* Cd1 Se4 Sn1 Tl2 [I-42m, No. 121]: r2SCAN+rVV10 (remark: without LO-TO splitting) maximum zone-center phonon frequency (no LO-TO splitting) 241 cm⁻¹
* AcH$_{2}$ (actinium dihydride) [Fm-3m, No. 225]: r2SCAN mass per unit volume 7.34 g/cc, energy relative to the most stable decomposition products -12 meV/atom, E$_{coh}$ 3.42 eV/atom, electronic DOS g(E$_{F}$) 0.29 per eV per atom [experimental value: density 8.35 g/cm³ (fcc)]